Simulation summary

| compound | symmetry | functional | bulk modulus [GPa] |
|---|---|---|---|
| CaCdHf2O6 | P21/m, #11 | r2SCAN | 179 |
| SrY3Si4 | Pmmn, #59 | r2SCAN | 69 |
| CaPdBi | Pnma | r2SCAN | 66 |
| Rb2BiNbO6 | Amm2, #38 | r2SCAN | 99 |
| Y7Bi3Te6 | P-31m, #162 | r²SCAN+rVV10 | 43 |
| Pd11AgSn2Te4 | P4mm, #99 | r2SCAN | 94 |
| Ba2PdTiO6 | Fm-3m, #225 | r²SCAN+rVV10 | 176 |
| Ti2BN | Pmma | r2SCAN | 231 |
| Hf8Zr8C12F9 | P-3m1, #164 | r2SCAN | 140 |
| TlMo3Te3 | P63/m, #176 | r²SCAN+rVV10 | 43 |
| AgIn5Hf2(BO3)8 | P63/m, #176 | r2SCAN | 141 |
| Rb2Cr4O7 | P21/m, #11 | r2SCAN | 122 |
| Ta3V3C | Fd-3m | r2SCAN | 230 |
| Tl4RhRu3O14 | Pmna, #53 | r2SCAN | 175 |
| MgP2O6 | C2/c, #15 | r2SCAN | 67 |
| Ni2GaGe | P21, #4 | r2SCAN | 159 |
| CaYSi2Te6 | P312, #149 | r²SCAN+rVV10 | 24 |
| Ta2Te2O11 | P-1, #2 | r2SCAN | 95 |
| Co4IrPd4 | Cmcm, #63 | r2SCAN | 200 |
| TlBO2 | P41 | r²SCAN+rVV10 | 27 |
| Hg2CdBe3Te6 | I-42d, #122 | r²SCAN+rVV10 | 51 |
| Ta2CS2 | P3m1, #156 | r²SCAN+rVV10 | 82 |
| TbHSe | P-6m2 | r2SCAN | 89 |
| LiLa2TaO6 | P21/c | r2SCAN | 103 |